DFT results

erbium-doped tetragonal Hf0.5Zr0.5O2 (space group P42/nmc) with Er on 6.25% of its cation sites and compensating vacancies on 1.56% of its O sites (epitaxial constraint: polar phase (001), biaxial strain -2%, orientation of lowest energy for this phase, 1 SQS, Hf15Zr15Er2O63) was studied in r2SCAN+rVV10, where its average Bader charge per Er atom equals 2.23 e, its average Bader charge per Hf atom equals 2.73 e, its average Bader charge per Zr atom equals 2.70 e and its average Bader charge per O atom equals -1.36 e. Pca2₁ HfO2 with 12.5% Er on cation sites, compensated by vacancies on 3.12% of O sites (σ = 0, single SQS configuration, Hf28Er4O62) was studied in r2SCAN+rVV10, where its average Bader charge per Er atom equals 2.21 e, its average Bader charge per Hf atom equals 2.72 e and its average Bader charge per O atom equals -1.37 e.